| compound | space group | functional | volume [Å³ per atom] |
|---|---|---|---|
| Pb2Si3CGe4 | Cm, monoclinic | optB88-vdW | 23 |